Calculated properties

A-type La2O3, Co-for-La substitution (CoLa), charge -1, spin 3/2, about C3v symmetry, nucleus: La with 7 O at 2.37 to 2.84 Å, 3.92 Å from the atom with the most spin, mean of 6 alike
functional: PBEsol on HSE06 geometries
remark: hardly checked against measurements for such a metal; the isotropic part lacks core polarization
¹³⁹La isotropic hyperfine coupling constant: 4.88 MHz
lanthanum-139 axial hyperfine parameter b (with A∥ = a + 2b): 0.69 MHz